At the DFT-r2SCAN level, PtNi2Sb6 [P-31m] shows an ε″ (interband, 0.5 eV) of 25, an ε″ (interband, 0.75 eV) of 31, an ε″ (interband, 1 eV) of 38, an ε″ (interband, 1.25 eV) of 35, an ε″ (interband, 1.5 eV) of 46 and an ε″ (interband, 2 eV) of 44. According to DFT-r2SCAN, Sn2Pd4Sr3 [C2/m] has a density of states at the Fermi energy of 0.54 per eV per atom. According to DFT-HSE06, CaCrTi(PO4)3 [R3c] has a calculated bandgap of 3.9 eV. According to DFT-r2SCAN, Al3CrV12 [Pmmm] has an average Bader volume per V atom of 13.1 Å3, an average Bader volume per Cr atom of 15.5 Å3 and an average Bader volume per Al atom of 14.8 Å3. At the DFT-HSE06 level, RbBBr4 [Cmcm] shows a calculated E_g^dir of 5.97 eV and a calculated E_g^SOC of 5.88 eV. At the DFT-r2SCAN level, ZnZr4Sc [C2/c] shows an avg. Bader charge (Sc) of 1.15 e, an avg. Bader charge (Zr) of 0.10 e and an avg. Bader charge (Zn) of -1.53 e. At the DFT-r2SCAN level, Zn2MgBaGe2 [P-3m1] shows an electric field gradient (EFG) V_zz at barium nuclei of -3.36 ×10²¹ V/m², an EFG asymmetry (Ba) of 0.00, a size of the Ba NMR quadrupolar coupling C_Q of 19.2 MHz, a highest ν_NQR(Ba) of 9.58 MHz, an electric field gradient (EFG) V_zz at magnesium nuclei of 0.12 ×10²¹ V/m² and an EFG asymmetry (Mg) of 0.00. According to DFT-r2SCAN, Pt4Co3V2 [C2/m] has a theoretical density of 14.6 g/cm3.